Computed values

In-Ga-Zn oxide (amorphous, 2:1:1 metal atomic ratio), O atom (bonded to 2 In, 1 Ga and 1 Zn; 3.11 Å from the defect) at an O vacancy (charge +2; the missing O was bonded to 2 In and 1 Zn; nearest metals In at 2.5 Å, In at 2.5 Å, Zn at 2.6 Å, Ga at 2.7 Å and Ga at 3.4 Å) by DFT (r2SCAN) (remark: not checked against measurements; a learned potential made the glass; without the cell's charged background, about 0.2 eV higher per unit of positive charge; with the core hole its sign may differ) → O 1s binding energy shift without final-state effects, relative to the O average in the defect-free film 0.57 eV, initial-state O 1s core-level binding energy shift relative to the same atom in the defect-free structure 0.33 eV
OH-terminated amorphous SiO2 (4.1 OH nm⁻²), reaction O-H* + SiPh(OMe)3 → O-SiPh(OMe)2* + MeOH (SiPh(OMe)3 = trimethoxy(phenyl)silane), surface cell area 1.45 nm², p = 10 Pa by transition-state theory on ωB97M-V//r²SCAN+rVV10 (remark: r2SCAN+rVV10 missed its lab check on sticking probabilities; one patch of a glass that a learned potential made; the slab has a lower form) → log10 of the net rate per site in s⁻¹ at 150 °C, ignoring competing reactions -5.3, log10 of the net rate per site in s⁻¹ at 250 °C, ignoring competing reactions -4.3, log10 of the net rate per site in s⁻¹ at 350 °C, ignoring competing reactions -4.4, log10 of the net rate per site in s⁻¹ at 450 °C, ignoring competing reactions -4.5
In-Ga-Zn oxide (amorphous, 10:1:1 metal atomic ratio), O atom (neighbours Ga at 1.88 Å (which has 4 O), In at 2.09 Å (5 O), In at 2.18 Å (5 O), In at 2.58 Å (6 O); 2.48 Å from the defect) at an O vacancy (charge +2; the missing O was bonded to 3 In; nearest metals In at 2.3 Å, In at 2.3 Å, In at 2.5 Å, In at 3.1 Å and In at 3.2 Å), 1 eV broadening, energies calibrated against the measured ZnO peak by LAK with a full core hole on r²SCAN geometries (remark: such values missed their lab check; a learned potential made the glass) → O K-edge XANES onset energy at σ = 0.25 Mb 531.71 eV, O K-edge XAS intensity-weighted average energy (IWAE, 528–548 eV) 538.43 eV, location of the 1st of 3 maxima in the O K-edge absorption cross-section 534.3 eV, energy of the 2nd of 3 maxima in the oxygen K-edge X-ray absorption spectrum 537.6 eV, energy of the 3rd of 3 peaks in the O K-edge XAS spectrum 546.1 eV
cubic Hf3N4 in I-43d by rev-vdW-DF2 → maximum phonon frequency without LO-TO splitting 706 1/cm, zero-point vibrational energy 0.066 eV per atom, vibrational entropy S_vib(298 K), per mol f.u. 140.8 J/(mol K)
clean Si(111)-2×2 with adatoms, reaction SiH3CH3(g) → SiH2CH3* + H* (dissociative adsorption; SiH2CH3 goes to the Si rest atom and H to the Si adatom) at an adatom and the nearest rest atom (bare Si and bare Si), 1.54 nm² cell by transition-state theory on RPBE//r²SCAN+rVV10 (remark: r2SCAN+rVV10 missed its lab check on barriers) → log10 of the reaction rate per free site in s⁻¹ from the gas at 1 Torr and 400 °C -4.6, log10 of the reaction rate per free site in s⁻¹ from the gas at 1 Torr and 600 °C -2.9, log10 of the reaction rate per free site in s⁻¹ from the gas at 1 Torr and 800 °C -1.9, log10 of the reaction rate per free site in s⁻¹ from the gas at 1 Torr and 1000 °C -1.1
F-terminated m-ZrO2(-111) (18.0 F nm⁻²), reaction Zr* + F* + Ga(NMe2)3(g) → Zr(NMe2)* + GaF(NMe2)2(g) at a top Zr atom (originally bonded to already come out onto the surface, 6.4 Å from its site, and has 6 F), reconstructed surface, 1.33 nm² cell by RPBE//r²SCAN+rVV10 (remark: not checked against measurements; includes a rearrangement of the surface; the surface has many rebuilt forms, and lower ones may exist; the surface is metastable, as it has a lower form) → ΔE_uptake of the ligand 0.81 eV
Ge substitutional at the Ga site of freestanding single-layer GaSe by r²SCAN+rVV10 with spin–orbit coupling (remark: such values missed their lab check) → E(1+/0) - E_VBM 1.53 eV, E_CBM - E(1+/0) 1.04 eV, absolute (+1/0) transition level (vacuum level = 0) -4.53 eV, E(0/1-) - E_VBM 1.99 eV, E_CBM - E(0/1-) 0.58 eV, absolute (0/-1) transition level (vacuum level = 0) -4.06 eV
wurtzite AlN in P63mc, P on Al's site, charge -3, spin 1/2, about C1 symmetry, nucleus: P with 1 N at 1.81 Å and 3 Al at 2.43 to 2.55 Å, part of the defect and with the most spin by hybrid DFT (HSE06) (remark: this charge is never the stable one) → net unpaired spin inside the atomic Voronoi polyhedron 0.519 electrons, l = 0 projected spin population in the atom's PAW sphere 0.024 electrons, p-projected spin magnetization within the atom's PAW sphere 0.319 electrons, d-orbital spin population in the atom's PAW sphere 0.006 electrons
hafnium orthosilicate (HfSiO4) in I41/amd, N substitutional on O, charge 0, spin 1/2, about Cs symmetry, nucleus: Hf with 7 O at 2.11 to 2.31 Å and 1 N at 2.27 Å, 2.27 Å from the atom with the most spin by PBEsol on HSE06 geometries (remark: the isotropic part lacks core polarization) → isotropic component of the ¹⁷⁷Hf hyperfine tensor -15.1 MHz, ¹⁷⁷Hf anisotropic hyperfine parameter b (A∥ = a + 2b) -0.52 MHz
Mo in Im-3m, O migration by the interstitial mechanism, under 1 bar of O2, as if the solution stayed dilute and no compound formed by r²SCAN+rVV10 + harmonic transition-state theory on rescaled r²SCAN geometries and vibrations (remark: the same calculation in r2SCAN missed its lab check on diffusivities; in at least one functional the barrier is too small to resolve; rough, as the barrier is comparable to kT; beyond the dilute limit, so only a formal value) → base-10 logarithm of the permeability in atoms per meter per second at 100 °C 20.8, base-10 logarithm of the permeability in atoms per meter per second at 400 °C 19.4, base-10 logarithm of the permeability in atoms per meter per second at 800 °C 18.8
clean (001)-oriented monoclinic HfO2 surface, surface O atom (bonded to 2 Hf, and to Mo of the adsorbate; 0.1 Å above the adsorbate-free surface's top heavy atom) beside reacted MoO2Cl2 (split into ClMoO2 (on Hf and O) and Cl (on Hf)), θ = 0.95 nm⁻² by PBEsol ΔSCF on r²SCAN+rVV10 geometries (remark: its lab check passed, but had no case like this; the surface is metastable, as it has a lower form; other products may be lower) → O 1s core-electron binding energy (CEBE) from the adsorbate-free substrate's vacuum level on a scale anchored to one measured line 536.42 eV, ΔBE(O 1s) vs. the substrate peak 0.23 eV
the gas-phase reaction Ta(OMe)5 + SiH4 → TaH(OMe)4 + SiH3(OMe) by ωB97M-V//PBE0-D3(BJ) (remark: not checked against measurements) → ΔH_rxn at 298 K 43.7 kJ mol⁻¹, reaction free energy at 298 K and 1 bar 35 kJ mol⁻¹, reaction free energy at 500 K and 1 bar 29 kJ mol⁻¹, reaction free energy at 700 K and 1 bar 24 kJ mol⁻¹
In-Ga-Zn oxide (amorphous, 1:1:2 metal atomic ratio), Zn atom (neighbours O at 1.93, 1.94, 1.96 and 2.11 Å; nearest metal Ga at 2.89 Å), pristine structure from quench run 4 by r²SCAN ΔSCF (remark: not checked against measurements; a learned potential made the glass) → ΔE_B(Zn 2p) with respect to the pristine-film Zn average -0.39 eV
amorphous organosilicate dielectric (SiCOH) containing one -CH3 group per silicon atom (simulated as Si22C22O33H66), reaction Si-O + H2 → Si-H + H-O of one molecule with one Si-O bond, attack at the Si of one SiO2C2 unit, 1.64 Å bond taken as typical, leaving O shared by 2 Si with a bridging angle of 149° by PBE0-D3(BJ) on r²SCAN+rVV10 geometries (remark: the same calculation in r2SCAN+rVV10 missed its lab check on reaction energies; the glass is a bond-switching model) → net reaction energy E_rxn (reference: molecule in vacuum and empty glass matrix, negative values favorable) 1.06 eV
CH3CH2CH2CH2(ads) on the mixed Sc–Si termination of ScSi(010) (unit cell edges c < a < b) by r²SCAN+rVV10//rev-vdW-DF2 (remark: the same calculation in rev-vdW-DF2 missed its lab check) → formation energy with CH4(g) and H2(g) as reference states 2.00 eV
gas-phase abstraction Ru(CH2CHCHCH2)(PhEt) + CH3 → Ru(cyclo[C(CH2CH2)CHCHCHCHCH])(CH2CHCHCH2) + CH4, PhEt: ethylbenzene by transition-state theory with Eckart tunneling on r²SCAN-D4//ωB97X-D3(BJ) (remark: not checked against measurements) → base-10 logarithm of the limiting high-pressure rate constant k_∞ in cm³ molecule⁻¹ s⁻¹ at 100 °C -19.1, base-10 logarithm of the limiting high-pressure rate constant k_∞ in cm³ molecule⁻¹ s⁻¹ at 200 °C -18.1, base-10 logarithm of the limiting high-pressure rate constant k_∞ in cm³ molecule⁻¹ s⁻¹ at 300 °C -17.4, base-10 logarithm of the limiting high-pressure rate constant k_∞ in cm³ molecule⁻¹ s⁻¹ at 400 °C -16.8